Computed values

Formula; Case; Functional; Remark; Result
reaction Al(CH2CHCH2)* → Al* + CH2CHCH2* on Al-terminated NiAl(100); -; r2SCAN+rVV10//rev-vdW-DF2; this method puts whole depositions too far uphill; reaction energy (each species adsorbed separately) -0.84 eV
surface reaction HCHO* → HCO* + H* over Ir(111) at a Me-amd coverage of 2.5 per nm²; 1.61 nm² cell, Me-amd: N,N'-dimethylacetamidinate; r2SCAN+rVV10//rev-vdW-DF2; not checked against measurements; reaction energy (each species adsorbed separately) -0.68 eV
the reaction cyclo[CH2CHCHCHCHCHCHCH]* → cyclo[CHCHCHCHCHCHCHCH]* + H* on Al/Cu-terminated η2-CuAl(001) (axes b < c < a); -; RPBE//rev-vdW-DF2; not checked against measurements; reaction energy (each species adsorbed separately) -0.15 eV
unpassivated Ge(100) surface, p(2×2) reconstruction with buckled dimers; "etch step (*Ge)2(*GeI)GeI → the surface without it + GeI2(g) (GeI2 leaving, with its neighbour's I; once the site has reacted with 1 I2), 1.28 nm² cell"; RPBE//r2SCAN+rVV10; "r2SCAN+rVV10 missed its lab check on desorption; for the first to leave a perfect terrace; its electronic state is in doubt"; reaction energy (to the separated products) 2.57 eV
reaction Hf(MeCp)(NH2)* → Hf(NH2)* + (MeCp)* on Hf/N-terminated HfN(100); -; RPBE//rev-vdW-DF2; this method puts whole depositions too far uphill; reaction energy (each species adsorbed separately) 1.66 eV
amorphous SiO2 with one OH group to six Si (modelled as Si36O75H6); reaction Si-OH + HBr → Si-Br + H2O of one molecule with one Si-OH bond, at one 1.61 Å bond picked for a low transition state, with the attacked Si bonded to 4 O, and the leaving O to 1 H and 1 Si at an angle of 125° to the bond; r2SCAN+rVV10; "this method missed its lab check on reaction energies; the glass is a bond-switching model"; reaction energy (from the free gas and the empty glass, with the by-product removed to the gas, negative if favourable) 0.57 eV
otherwise clean InAs(110) surface; reaction H* + H* → H2(g) (recombinative desorption) at two bonded surface atoms (In-H and As-H), 1.57 nm² cell; RPBE//r2SCAN+rVV10; not checked against measurements; "reaction energy (to the separated products) -0.37 eV; reaction energy (to the adsorbed products, before desorption) -0.32 eV; desorption energy of the gaseous product -0.05 eV"
the reaction AlH(CH3)2* → AlH(CH3)* + CH3* on Al-terminated RuAl(100) precovered with 3.1 (Cp) per nm²; 1.61 nm² cell; optB88-vdW//rev-vdW-DF2; "this method puts whole depositions too far uphill; an adsorbed state may be short-lived"; reaction energy (each species adsorbed separately) 0.03 eV
reaction SiOC(CH3)(CHC(CH3)(O))* → acac* + Si* on Sc/Si-terminated ScSi(010) (axes c < a < b); acac: acetylacetonate; RPBE//rev-vdW-DF2; not checked against measurements; reaction energy (each species adsorbed separately) -1.12 eV
elementary step N2H4* → NH2NH* + H* on Rh(211) precovered with 1.7 cyclopentadienyl groups per nm²; 1.78 nm² cell; rev-vdW-DF2; "not checked against measurements; the search may have missed a lower arrangement of the layer"; reaction energy (each species adsorbed separately) -0.48 eV
reaction H2* + Cl* → HCl* + H* on Al-terminated Al3Ta(110) precovered with 8.6 Cl per nm²; 1.4 nm² cell; r2SCAN+rVV10//rev-vdW-DF2; "not checked against measurements; the surface itself rearranges; an adsorbed state may be short-lived; the layer rearranges into a lower form than its reference; the layer has a lower arrangement that the search missed; may include a further rebuilding of the surface"; reaction energy (each species adsorbed separately) 0.04 eV
non-crystalline La2Si2O7; reaction La-O + CH3OH → La-OCH3 + H-O of one molecule with one La-O bond, mean over 3 typical bonds; r2SCAN on r2SCAN+rVV10 geometries; "the same calculation in r2SCAN+rVV10 missed its lab check on reaction energies; a learned potential made the glass; the search is unsure in glasses with a metal"; reaction energy (from the free gas and the empty glass, negative if favourable) 1.50 eV
H-passivated diamond(110); reaction Cl(g) + H* → HCl(g) (abstraction by a radical) at a surface C atom, 1.07 nm² cell; rev-vdW-DF2//r2SCAN+rVV10; not checked against measurements; reaction energy (from the separated reactants to the separated products) -0.37 eV
dimerized Si0.5Ge0.5(100)-(2×1) with all dimer atoms singly capped by chlorine; "etch step (*Ge)SiCl3 + *Ge-Cl → *Ge + *Ge + SiCl4(g) (SiCl4 leaving, with a neighbour's Cl; once the site has reacted with 2 Cl2), at the Si that starts bonded to Cl at 2.07, Cl at 2.07, Cl at 2.08, Cl at 2.68 and Ge at 2.55 Å, whose 2.55 Å bond breaks, 1.22 nm² cell"; HSE06-D3(BJ)//r2SCAN+rVV10; "r2SCAN+rVV10 missed its lab check on desorption; includes the strain of a crowded layer; may include the relief of strain in an etched pit; one random arrangement of the alloy"; "reaction energy (to the separated products) -1.29 eV; desorption energy of the gaseous product 0.39 eV"
amorphous Hf2Si2O5N2; reaction Hf-O + HCl → Hf-Cl + H-O of one molecule with one Hf-O bond, at one 2.33 Å bond picked as typical, with the attacked Hf bonded to 5 O and 3 N, and the leaving O to 1 Si and 2 Hf at angles of 92° and 100° to the bond; PBE0-D3(BJ) on r2SCAN+rVV10 geometries; "the same calculation in r2SCAN+rVV10 missed its lab check on reaction energies; a learned potential made the glass; other bonds change too; the search is unsure in glasses with a metal; the molecule falls apart with no barrier; includes a lasting rearrangement of the glass"; reaction energy (from the free gas and the empty glass, negative if favourable) 0.11 eV
α-cristobalite SiO2(101) with 4.9 single silanols per nm²; etch step (*NH)SiF2(CH3) + HF(g) + NH3(g) → *NH2 + NH3(g) + SiF3(CH3)(g) (HF breaking the last Si-N back bond, with NH3 as the proton's relay), 1.63 nm² cell; r2SCAN+rVV10; not checked against measurements; "reaction energy (from the separated reactants to the separated products) -0.44 eV; reaction energy (from the separated reactants to the separated products, at the best site found) -0.64 eV; reaction energy (from the separated reactants to the adsorbed products, before desorption) -1.31 eV"
splitting of surface-bound C2H2 into 2 surface-bound CH fragments on aluminum-terminated Ni2Al3(10-11); -; rev-vdW-DF2; not checked against measurements; reaction energy (each species adsorbed separately) -1.43 eV
reaction TaCp(CO)2* → Ta(CO)2* + (Cp)* on N-terminated ε-TaN(10-11); -; rev-vdW-DF2; "this method puts whole depositions too far uphill; a pose with a barely broken bond is lower"; reaction energy (each species adsorbed separately) 0.00 eV
HI* dissociation into H* and I* on O-precovered, Si-terminated tetragonal MoSi2(112) (14.5 O/nm²); 1.24 nm² cell; rev-vdW-DF2; "not checked against measurements; the surface itself rearranges; an adsorbed state may be short-lived; the layer rearranges into a lower form than its reference; the layer has a lower arrangement that the search missed; may include a further rebuilding of the surface"; reaction energy (each species adsorbed separately) -2.40 eV
splitting of SiCl2CH3* into CH3* + SiCl2* on the mixed silicon/titanium-terminated Ti5Si3(0001) surface; -; RPBE//rev-vdW-DF2; "not checked against measurements; the program warned about an electronic state"; reaction energy (each species adsorbed separately) -0.30 eV
F/NH-terminated β-Si3N4(0001) (6.0 F/nm², 6.0 NH/nm²); "etch step (*N)2SiF2 + Cl(g) → (*N)SiClF2 + *N• (Cl• breaking the Si-N back bond, from the Si side; once the site has reacted with 1 HF; the site also has a dative bond to *NH2), 1.50 nm² cell"; HSE06-D3(BJ)//r2SCAN+rVV10; "not checked against measurements; other bonds change too; without the halogen atom's spin-orbit coupling"; "reaction energy (from the separated reactants to the product) -0.53 eV; reaction energy (from the separated reactants to the product, at the best site found) -0.56 eV"
non-crystalline HfSiO4; reaction Si-O + HCl → Si-Cl + H-O of one molecule with one Si-O bond, at one 1.65 Å bond picked as typical, with the attacked Si bonded to 4 O, and the leaving O to 1 Si and 2 Hf at angles of 125° and 137° to the bond; r2SCAN on r2SCAN+rVV10 geometries; "the same calculation in r2SCAN+rVV10 missed its lab check on reaction energies; a learned potential made the glass; other bonds change too; the search is unsure in glasses with a metal"; reaction energy (from the free gas and the empty glass, negative if favourable) 1.28 eV
SiH3Br(ads) → SiH3(ads) + Br(ads) on HfSi(210) (Si termination, b < c < a setting); -; optB88-vdW//rev-vdW-DF2; not checked against measurements; reaction energy (each species adsorbed separately) -0.39 eV
the reaction Pt(CH2CHCH2)* + H* → Pt* + CH3CHCH2* on Pt(111); -; r2SCAN+rVV10//rev-vdW-DF2; this method puts whole depositions too far uphill; reaction energy (each species adsorbed separately) 0.57 eV
reaction Cu(hfac)(vtms)* → Cu(CF3C(O)CC(CF3)O)(vtms)* + H* on Al/Cu-terminated θ-CuAl2(101); hfac: hexafluoroacetylacetonate, vtms: vinyltrimethylsilane, SiC5H12; r2SCAN+rVV10//rev-vdW-DF2; "this method puts whole depositions too far uphill; a bond is so stretched that an adsorbate may be little more than its pieces"; reaction energy (each species adsorbed separately) 0.02 eV
decomposition of surface-bound N2H4 to surface-bound NH2NH and H on Ru(0001) with 2.9 coadsorbed PF3 per nm²; 1.02 nm² cell; rev-vdW-DF2; not checked against measurements; reaction energy (each species adsorbed separately) -0.59 eV
uncovered Cu(111) surface; "reaction WCl4* → WCl3* + Cl* (further dissociation; following WCl5 → WCl4* + Cl*; the grafted W is bonded to seven Cu of the surface), 0.88 nm² cell"; r2SCAN+rVV10; not checked against measurements; reaction energy 0.28 eV
the reaction AlHF* → AlH* + F* on Al-terminated D023-ZrAl3(110); -; RPBE//rev-vdW-DF2; this method puts whole depositions too far uphill; reaction energy (each species adsorbed separately) 0.12 eV
LiF (100); ligand transfer F* + Ga(CH3)3 → CH3* + GaF(CH3)2, which hands CH3 to a top Li atom (originally bonded to 5 F), 1.18 nm² cell; r2SCAN+rVV10; "not checked against measurements; the ligand ends on another atom"; reaction energy (from the separated reactants to the separated products) 2.24 eV
clean Y2O3(111), bixbyite (D5_3) structure; "etch step (*Br)2(*O)2(*OH)3YBr → the surface without it + YBr3(g) (YBr3 leaving; once the site has reacted with 3 HBr), 1.94 nm² cell"; rev-vdW-DF2//r2SCAN+rVV10; not checked against measurements; reaction energy (to the separated products) 5.22 eV
bare anatase TiO2(001); etch step COF2(g) → COF (on 1 O and 1 Ti) + F (on 1 Ti) (COF2 breaking its C-F bond), 1.28 nm² cell; r2SCAN+rVV10; "not checked against measurements; the surface is metastable, as it has a lower form"; reaction energy (from the separated reactants to the product) -3.08 eV
otherwise clean Si(001)-(2×1) with one subsurface P atom directly below the reaction site; "reaction SiH2Cl* → SiHCl* + H* (decomposition of an adsorbed fragment; the group's H moves to a surface Si atom that is three or more bonds from its site, and its Si atom bonds to a surface Si atom that is two bonds from its site) at the two atoms of one dimer (Si-SiH2Cl and Si-Cl), 2.36 nm² cell"; r2SCAN+rVV10; "not checked against measurements; a bare dimer is flat rather than buckled in some state; its electronic state is in doubt; the reference surface relaxed to a lower form"; reaction energy -0.44 eV